{"formula": "tellurantimony (Sb2Te3)", "case": "K_Sb center", "xc": "DD-RSH-CAM", "shortest K–Te bond length, q = -2 [Å]": 3.28, "off-center displacement of K (charge state -2) [Å]": 0.07}